DFT results

r²SCAN+rVV10 gives a single Ru atom adsorbed on Cu(111) with 1/4 of the top-layer Cu atoms replaced by Ru (remark: this method missed its lab check on metal adatoms; a lower site may have been missed; the adatom is metastable, as it's lower once it enters or rearranges the surface; functionals disagree on its spin; the slab's magnetism may be an artefact; the added element's arrangement is assumed) an energy change on adsorbing an isolated atom on the surface (negative if bound) of -4.281 eV. RPBE gives one W adatom on pseudomorphic 2 ML W/Ta(110) (remark: the same calculation in r2SCAN+rVV10 missed its lab check on metal adatoms; the added element's arrangement is assumed) an energy change on adsorbing an isolated atom on the surface (negative if bound) of -6.324 eV.